Compound, Space group, Case, Method, Thermopower at 900 K for hole doping of 10²⁰ cm⁻³ within the constant scattering time approximation [μV K⁻¹], Hole m*_cond at p = 10²⁰ cm⁻³ and 900 K [m_0], p-type Fermi surface complexity factor Nv*K* at 10²⁰ cm⁻³ and 900 K, p-type power factor maximised over carrier concentration at 900 K for a 10 fs scattering time [μW/(cm K²)], "p-type PF_max (best axis, 900 K, τ = 10 fs) [μW/(cm K²)]", p-type power factor anisotropy at 900 K (best-axis peak over worst-axis value at the same doping)
CdAlSbTe, R3m, "temperature: 900, bands: hse06, doping: 20", "Boltzmann transport at a constant relaxation time (r2SCAN's bands fitted to HSE06's, with spin-orbit coupling)", 217, 0.57, 1.6, 29.3, 31.3, 1.2
CuBS2, I-42d, "temperature: 900, bands: hse06, doping: 20", "Boltzmann transport at a constant relaxation time (r2SCAN's bands fitted to HSE06's, with spin-orbit coupling)", 395, 1.53, 3.2, 75.0, 85.8, 1.6